compound; symmetry; case; theory; remark; mean electron mass [electron masses]; measured
Ca1 Cl4 Mg1; #12; C2/m order with 50% unlike pairs; DFT-LDA; -; 0.66; -
YScInN3; P-3m1; +1% biaxial strain in the (0001) plane; DFT (PBE); -; 0.32; -
Ba2ZrHfO6; P4/mmm; -; RPBE; -; 0.51; -
Al5 N1 P4; #44; -; DFT (PBE); -; 0.45; -
Li1 Rb2 S4 V1; #70; -; r2SCAN meta-GGA; -; 1.71; -
Be4 Cd1 S3 Se2; #160; -; r2SCAN+D4; -; 0.52; -
Al3 As7 Ga3 In1; #8; -; DFT (PBEsol); -; 0.06; -
Sr2HfTiO6; Fm-3m; -; DFT (PBE); -; 0.65; -
Nb1 O6 Rb2 Ta1; #123; -; DFT-LDA; doubtful; 0.39; -
N2 Sr1 Zn2; #164; -; DFT (PBEsol); -; 0.08; -
clinoenstatite (MgSiO3); #14; -; r2SCAN meta-GGA; -; 0.44; -
Ga2 In1 O6 Sc1; #146; on the lattice of ScAl2InO6; rSCAN; -; 0.35; -
Mg1 O2 Zn1; #6; +2% biaxial strain in the (010) plane; DFT (PBE); -; 0.26; -
21R-SiC; -; -0.8% biaxial strain in the (0001) plane; GFN1-xTB (tight binding); -; 0.57; unstrained SiC (α, P63mc): electron mass 0.6 m_e (averaged effective mass)
O2 Sn1 Zn1; #99; -; LDA (VWN); -; 0.34; -
Cd2 Te3 Zn1; #8; +1% uniaxial strain along [001]; DFT (PBE); -; 0.06; -
H4 Li3 Na1; #47; -1.5% biaxial strain in the (100) plane; DFT-LDA; -; 0.35; -
Cd1 F2; #180; -; DFT (PBEsol); -; 0.60; Cd1 F2 (Fm-3m): electron mass 0.4 m_e
O3 Sr1 Ti1; #194; -; DFT (PBE); -; 0.67; O3 Sr1 Ti1 (phase not stated): electron mass 5 m_e (1.4e+20 carriers per cm³, 0.3 to 4 K, density-of-states, all ellipsoids, n-type, electronic heat capacity)
zinc-blende AlN; -; -; r2SCAN+D3(BJ); -; 0.37; -
O6 Pb2 Sn1 Ti1; #99; +2.4% uniaxial strain along [110]; r2SCAN meta-GGA; -; 0.55; -
Li2CdZnF6; R3; -1.5% biaxial strain in the (11-20) plane, other dimensions held; vdW-DF2; -; 0.52; -
Bi2 Ge1 S2 Te2; #8; -; DFT (PBEsol); doubtful: the gap is so narrow that the bands may be inverted; 0.17; -
Mg1 O4 Zn3; #160; -1% uniaxial strain along [1-100]; DFT (PBEsol); doubtful: the differences between the cells may be largely numerical noise or rounding; 0.18; -
CdZnS2; P63mc; -1% biaxial strain in the (10-10) plane; DFT-LDA; -; 0.15; -
cubic HfO2; Fm-3m; -; revPBE; -; 0.85; -
Sn3Se5S; -; sheet, -1% biaxial strain in its plane; DFT (PBE); -; 0.34; -
Sc4InGaN6; C2/m; -; DFT (PBEsol); -; 0.40; -
MgSiV2O8; Amm2; -; DFT (PBE); doubtful; 2.05; -
Ag2 Ba1 Te4 Zr1; #35; +0.5% uniaxial strain along [010]; AM05; -; 0.52; -
andalusite (Al2SiO5); -; +1.5% uniaxial strain along [001]; DFT (PBEsol); -; 0.44; -
O8 Si3 Ti1; #160; +1.12% shear strain between [0001] and [1-100]; DFT (PBE); doubtful; 4.29; -